formula	case	method	remark	+2/+1 trap level above the valence band edge of amorphous Y2O3 [eV]
O vacancy in the vicinity of the a-SiO2/a-Y2O3 interface	a-Y2O3 side, 2.7 Å from interface 1, site with 4 Y nearest neighbors	HISS	one site in one model; a metastable level in HSE06; the glass itself may hold the carrier; the defect moves or rebonds away from this site; a nearby site is lower; a lower state of another sort isn't counted; a lower structure may be missing; the same calculation in HSE06 missed its lab check	4.93